Formula; Symmetry; Theory; Result
InSb2Se3; P-3m1, trigonal; r²SCAN+rVV10; bulk modulus 32 GPa
LaPt2Zn; R-3m, rhombohedral; r²SCAN; "absorption cross section per unit volume of a small sphere in water from 400 to 700 nm 15 μm²/μm³; absorption cross section per unit volume of a small sphere in water from 700 to 1350 nm 6.0 μm²/μm³"
Y8Si3AsTe3; R-3m, rhombohedral; r²SCAN+rVV10; (ρλ)_max (worst transport axis) 63.5 ×10⁻¹⁶ Ω m²
Ca5Ge2P6; Pbam, orthorhombic; r²SCAN; "avg. Bader charge (Ca) 1.44 e; avg. Bader charge (Ge) 0.56 e; avg. Bader charge (P) -1.39 e"
V4Al5; I4/mmm, tetragonal; r²SCAN; "mean V Bader volume 14.2 Å³; mean Al Bader volume 15.2 Å³"
Ni2AsSe2; P63/mmc; r²SCAN+rVV10; "R(450 nm) 62 %; R(550 nm) 57 %; R(633 nm) 57 %; R(650 nm) 56 %"
VCu2; P6/mmm, hexagonal; r²SCAN; N(EF) 0.28 per eV per atom
Cs3FeO4; Imm2, orthorhombic; r²SCAN+U shifted to the HSE06 gap; "theoretical onset energy in excess of the band gap Eg 0.02 eV; direct optical absorption onset E_onset at 10 μm⁻¹ 3.29 eV; direct contribution to the absorption coefficient at 589 nm 0.00 per μm; ideal PCE at 0.5 μm absorber thickness (direct transitions only) 7.1 %"
Mg4Rh7Ge6; Im-3m, cubic; r²SCAN; "avg. Bader charge (Mg) 1.65 e; avg. Bader charge (Rh) -0.84 e; avg. Bader charge (Ge) -0.12 e"
VWMo2; P4/mmm; r²SCAN; "absorption cross section per unit volume of a small sphere in water from 400 to 700 nm 11 μm²/μm³; absorption cross section per unit volume of a small sphere in water from 700 to 1350 nm 4.0 μm²/μm³"
ZrCuZn3; P21/m, monoclinic; r²SCAN; heat of formation -0.21 eV/atom
Mg3SbN; Pm-3m; r²SCAN; "E_above_hull 0.0 meV atom⁻¹; cohesive energy per atom 3.25 eV/atom; density ρ 4.23 g/cm³; energy of formation including the spin-orbit interaction -0.756 eV/atom"